Within r2SCAN+rVV10, BaYAuTeSe2 (Cmcm, No. 63) is found to have a distance to the next valence band of 0.10 eV.